DFT results

BaSrBiSbO6 [R3] by TASK => calculated band gap 3.09 eV
ordered ScAl$_{0.5}$In$_{0.5}$ [Fm$\bar{3}$m] by DFT (r2SCAN) => formation enthalpy -0.48 eV atom⁻¹
La$_2$RuSe [R$\bar{3}$m] by DFT (PBEsol) => formation enthalpy -0.89 eV atom⁻¹
ZrMoS$_4$ [Cm] by r²SCAN+D3(BJ) => a-axis lattice constant 12.21 Å, lattice parameter b 3.337 Å, lattice parameter c 5.908 Å, mass density 4.422 g/cc, average nearest-neighbor distance 2.447 Å, ∠(a, c) of the conventional cell 100.1 °
ZrSn2S2Se4 [P3m1] by DFT (LDA) => formation enthalpy -0.76 eV atom⁻¹
ordered In$_{0.25}$Ga$_{0.25}$Al$_{0.5}$Sb$_{0.5}$As$_{0.5}$ [Cm] by hybrid DFT (HSE06) => average volume per atom 27.3 Å3/atom
FeNi$_2$CuN [P4/mmm] by r²SCAN+rVV10 => DOS within ~0.4 eV of E$_F$ 0.779 states/eV per atom, spin polarisation near the Fermi level -47.92 %, maximum spin magnetic moment on a single atom 2.700 μ_B
Zn$_3$Au$_4$Sn [Im$\bar{3}$m] by hybrid DFT (HSE06) => DOS within ~0.2 eV of E$_F$ 0.252 states/eV per atom
PbGe9 [Cm] by DFT (PBEsol) (remark: without LO-TO splitting) => highest-frequency Γ mode without LO–TO splitting 276 cm-1
RbNaLiP [R3m] by hybrid DFT (HSE06) => formation enthalpy -0.40 eV atom⁻¹
Ti2TaNbN4 [P3m1] by RPA@r²SCAN => formation enthalpy -1.01 eV atom⁻¹
Lu$_2$Pd$_2$PBiO$_2$ [P4mm], at the lattice parameters of La$_2$Pd$_2$PBiO$_2$ by DFT (PBEsol) (remark: without LO-TO splitting) => highest-frequency Γ mode without LO–TO splitting 448 cm-1
Zn5Si [P-62m] by SOGGA11 => average volume per atom 16.6 Å3/atom
Sn$_6$SiC [P3m1], (0001) biaxial strain, ε = +1.5% by BEEF-vdW => DOS within ~0.2 eV of E$_F$ 0.301 states/eV per atom, elastic strain energy 3.114 meV per atom, mean biaxial stress (tension positive) 1.174 GPa
ordered Ge$_{0.5}$Si$_{0.5}$HfSb [P$\bar{4}$m2] by WC => average volume per atom 20.2 Å3/atom
Ru$_3$GeSi$_2$ [P4/mmm] by DFT (r2SCAN) => a-axis lattice constant 2.942 Å, lattice parameter c 8.863 Å, mass density 9.351 g/cc, average nearest-neighbor distance 2.538 Å